Computed values

Task: estimate the r2SCAN+rVV10 result for an unsupported 8-cation-layer ZrO2 (-101) slab cleaved from the monoclinic P21/c phase (3 NH3(ads) per side per cell, cell area 35 Å²) (remark: not checked against measurements).
Answer: effective CN in cation plane 1, numbered from the surface inward and averaged over both faces 6.4, effective CN in cation plane 2, numbered from the surface inward and averaged over both faces 6.8, effective CN in cation plane 3, numbered from the surface inward and averaged over both faces 6.7 and effective CN in cation plane 4, numbered from the surface inward and averaged over both faces 6.7